Simulation summary

| Compound | Case | Theory | Remark | Pd 3d5/2 binding energy (referenced to the Fermi level, calibrated to one measured line) [eV] | E$_{B}$(Pd 3d5/2) − E$_{B}$(substrate Pd 3d5/2) [eV] | Initial-state contribution to the substrate-referenced palladium 3d5/2 binding-energy shift [eV] | Final-state relaxation term in BE(Pd 3d5/2) − BE(substrate Pd 3d5/2) [eV] |
|---|---|---|---|---|---|---|---|
| bare Pd(111) | surface Pd atom (bonded to 9 Pd, and to C of the adsorbate; 0.2 Å above the adsorbate-free surface's top heavy atom) beside intact adsorbed pyridine, coverage 0.95 per nm² | r2SCAN ΔSCF on r2SCAN+rVV10 geometries | its lab check passed, but had no case like this | 335.42 | 0.33 | -0.09 | 0.42 |